Simulation summary

r2SCAN run on Na3AsOS3 in R3m finished: density = 2.65 g cm⁻³, energy relative to the most stable decomposition products = 37 meV/atom, cohesive energy = 3.38 eV atom⁻¹
LDA run on K2LuYO4 in P2/m finished: density = 5.71 g cm⁻³
r2SCAN run on MgCuSn in F-43m finished: density = 5.82 g cm⁻³, cohesive energy = 3.14 eV atom⁻¹, total DOS at the Fermi energy = 0.326 per eV per atom
PBE run on Y2MgGa2 in P4/mbm finished: density = 4.83 g cm⁻³, energy relative to the most stable decomposition products = 8 meV/atom, cohesive energy = 3.60 eV atom⁻¹, total DOS at the Fermi energy = 0.66 per eV per atom
r2SCAN run on Ba2ZnUO6 in Fm-3m finished: density = 7.56 g cm⁻³, energy relative to the most stable decomposition products = 5 meV/atom, cohesive energy = 5.83 eV atom⁻¹
r2SCAN+U run on BaFeO3 in P-3m1 finished: density = 5.67 g cm⁻³; vs expt.: BaFeO3 (perovskite type): density 6.303 g/cm³ (X-ray cell volume)
r2SCAN run on YZr4AlC4 in R3m finished: density = 5.66 g cm⁻³, energy relative to the most stable decomposition products = 98 meV/atom, cohesive energy = 6.89 eV atom⁻¹, total DOS at the Fermi energy = 0.33 per eV per atom
PBE run on Pa3Ir in Pm-3m finished: density = 16.28 g cm⁻³, energy relative to the most stable decomposition products = 390 meV/atom, cohesive energy = 7.10 eV atom⁻¹, total DOS at the Fermi energy = 2.60 per eV per atom
PBEsol run on CaRhGe in P4/nmm finished: density = 6.04 g cm⁻³, total DOS at the Fermi energy = 0.51 per eV per atom
r2SCAN+rVV10 run on Nd2O2Te in I4/mmm finished: density = 7.07 g cm⁻³
LDA run on RhCuZn2 in P4/mmm finished: density = 10.02 g cm⁻³, total DOS at the Fermi energy = 0.20 per eV per atom
r2SCAN run on Pb2BiF7 in Imm2 finished: density = 8.25 g cm⁻³, energy relative to the most stable decomposition products = 69 meV/atom, cohesive energy = 3.94 eV atom⁻¹
r2SCAN+rVV10 run on anorpiment (arsenic(III) sulfide) finished: density = 3.31 g cm⁻³, energy relative to the most stable decomposition products = 6 meV/atom, cohesive energy = 3.24 eV atom⁻¹; vs expt.: As2S3 (orpiment, P21/c): density 3.49 g/cm³ (from X-ray cell); As2S3 (phase not stated): cohesive energy 3.32 eV per atom (heats of formation)
r2SCAN+rVV10 run on RbMgCl3 in Pm-3m finished: density = 2.92 g cm⁻³, energy relative to the most stable decomposition products = -9 meV/atom, cohesive energy = 3.62 eV atom⁻¹; vs expt.: RbMgCl3 (6H, P63/mmc): density 2.77 g/cm³ (single crystal)
r2SCAN run on ErAl3 (erbium trialuminide) in Pm-3m finished: density = 5.54 g cm⁻³, energy relative to the most stable decomposition products = -20 meV/atom, total DOS at the Fermi energy = 0.27 per eV per atom; vs expt.: density 5.498 g/cm³ (X-ray density)
r2SCAN run on tetragonal lead tin fluoride finished: density = 6.84 g cm⁻³, cohesive energy = 4.09 eV atom⁻¹; vs expt.: density 6.57 g/cm³ (tetragonal, X-ray density)
r2SCAN run on B1 hafnium nitride finished: density = 13.80 g cm⁻³, energy relative to the most stable decomposition products = 39 meV/atom, cohesive energy = 7.45 eV atom⁻¹, total DOS at the Fermi energy = 0.30 per eV per atom; vs expt.: density 14 g/cm³, cohesive energy 371 kcal/mol
r2SCAN+rVV10 run on HfSnO4 in Pmmm finished: density = 8.15 g cm⁻³, energy relative to the most stable decomposition products = 31 meV/atom, cohesive energy = 6.47 eV atom⁻¹
r2SCAN run on SrCu2(BO3)2 (SCBO) in I4/mcm finished: density = 4.08 g cm⁻³, energy relative to the most stable decomposition products = 35 meV/atom, cohesive energy = 5.65 eV atom⁻¹; vs expt.: SrCu2(BO3)2 (tetragonal, I-42m): density 4.1 g/cm³
r2SCAN run on Pd5AlP in P4/mmm finished: density = 9.55 g cm⁻³, energy relative to the most stable decomposition products = -31 meV/atom, cohesive energy = 4.60 eV atom⁻¹, total DOS at the Fermi energy = 0.13 per eV per atom
r2SCAN run on HfAu3 in P63/mmc finished: density = 17.56 g cm⁻³, cohesive energy = 4.57 eV atom⁻¹, total DOS at the Fermi energy = 0.538 per eV per atom
r2SCAN run on Cs2SnO3 (cesium stannate) in Cmcm finished: density = 5.60 g cm⁻³, energy relative to the most stable decomposition products = -51 meV/atom, cohesive energy = 3.94 eV atom⁻¹
PBEsol run on MgMo2B2 in P4/mbm finished: density = 7.07 g cm⁻³, total DOS at the Fermi energy = 0.65 per eV per atom
r2SCAN run on ordered Cs2Cd0.5Zn0.5O2 in P2_12_12 finished: density = 5.54 g cm⁻³, energy relative to the most stable decomposition products = 30 meV/atom, cohesive energy = 2.97 eV atom⁻¹